Calculated properties

Formula & Method & Remark & Activation energy in the easiest direction minus the bulk's [eV] & Activation energy in the easiest direction minus the bulk's, plus the segregation energy [eV] \\
\hline
Co diffusion along the Σ17 (410)[001] symmetric tilt grain boundary in fcc Cu & PBEsol & the same calculation in r2SCAN missed its lab check; may depend on the cell's width & -1.79 & -1.80 \\